Crystal & Symmetry & System & Theory & Result \\
\hline
RuTi & Pm-3m, no. 221 & vacancy-mediated migration of Fe, Ti-site substitutional–vacancy pair, vacancy also on the Ti site & DFT (r2SCAN) & QTAIM charge of Fe in the ground-state configuration 0.48 e; magnetic moment of the iron atom in the minimum-energy configuration 3.40 μ_B; ground-state relaxation volume -8.5 Å³; shortest Fe-Ru distance in the lowest-energy state 2.65 Å; shortest Fe-Ti distance in the lowest-energy state 3.01 Å \\
titanium diboride & P6/mmm, no. 191 & Fe interstitial defect (Fe_i) & DFT (r2SCAN) & net Bader charge of iron -0.24 e; magnetic moment on the Fe atom 0 μ_B; defect relaxation volume 15.8 Å³; closest Fe-Ti contact 1.85 Å; closest Fe-B contact 1.91 Å \\
dinickel silicide & Pnma, no. 62 & interstitial Fe (Fe_i) diffusion, cell setting with b < a < c & DFT (r2SCAN) & QTAIM charge of Fe in the ground-state configuration 0.33 e; magnetic moment of the iron atom in the minimum-energy configuration 2.25 μ_B; ground-state relaxation volume 19.3 Å³; shortest Fe-Si distance in the lowest-energy state 2.36 Å; shortest Fe-Ni distance in the lowest-energy state 2.61 Å \\
cobalt disilicide & Fm-3m, no. 225 & (111) cleavage through a layer of substitutional Fe on Co sites, C1 fluorite type, Fe density 2.05 nm⁻² (1/4 planar primitive cells), cell kept neutral, split between atomic planes 1.53 Å apart, Si as the outermost layer on each side, Fe ending up on the relaxed post-cleavage surface & DFT (r2SCAN) & net Bader charge of iron -0.66 e; closest Fe-Si contact 2.294 Å; Fe height above the topmost host atom -0.59 Å; magnetic moment on the Fe atom 1.60 μ_B \\